| formula | symmetry | case | method | phonon frequency at which cumulative κ_lat reaches 50% of the total [cm^-1] | phonon frequency at which cumulative κ_lat reaches 90% of the total [cm^-1] |
|---|---|---|---|---|---|
| CaFeOSe | Pnma | at 300 K | r2SCAN | 44 | 131 |
| α-Ta2C | - | T = 600 K | r2SCAN | 128 | 173 |
| langasite-type Ba3Ga3NbSi2O14 | - | T = 600 K | r2SCAN | 46 | 192 |
| cesium sodium telluride (CsNaTe) | P4/nmm | T = 300 K | r2SCAN+rVV10 | 30 | 73 |
| Sr2MnAsO6 | I4/m | T = 300 K | r2SCAN+U | 82 | 235 |
| NbSiO4 | I41/amd | at 600 K | r2SCAN | 112 | 280 |
| Mg6PdO8 | Fm-3m | at 300 K | r2SCAN | 100 | 337 |
| CoAsS | P213 | T = 600 K | r2SCAN | 106 | 181 |
| rubidium manganese oxide (Rb3MnO3) | P21/c | T = 300 K | r2SCAN+U | 32 | 268 |
| VPt3 | Pm-3m | at 600 K | r2SCAN | 75 | 150 |
| manganese palladium oxide (MnPd2O6) | P-31m | T = 300 K | r2SCAN+rVV10 | 111 | 221 |
| D019 Mg3Sn | - | T = 300 K | r2SCAN | 62 | 190 |
| lithium scandium sulfide (LiScS2) | R-3m | T = 300 K | r2SCAN | 111 | 276 |
| Cu2Mn3O8 | C2/m | at 300 K | r2SCAN+U | 78 | 215 |
| CuInGeS4 | I-4 | T = 600 K | r2SCAN | 38 | 64 |
| lanthanum scandium sulfide (La3ScS6) | Pnnm | T = 300 K | r2SCAN | 49 | 132 |
| ThFe4P12 | Im-3 | at 600 K | r2SCAN | 173 | 266 |
| Mn2InCr3Se8 | R-3m | at 600 K | r2SCAN | 37 | 105 |
| AgMg(CO3)2 | P-1 | T = 600 K | r2SCAN | 78 | 225 |
| Sm4N2S3 | C2/m | at 600 K | r2SCAN | 56 | 122 |
| BaCoO2 | P3121 | at 300 K | r2SCAN+U | 40 | 97 |
| ordered Ga0.5Al1.5O3 | P-1 | T = 600 K | r2SCAN | 95 | 335 |
| palladium platinum fluoride (PdPtF6) | P21/c | T = 300 K | r2SCAN | 49 | 93 |
| CrSb3(PO4)6 | R3 | T = 300 K | r2SCAN+U | 55 | 227 |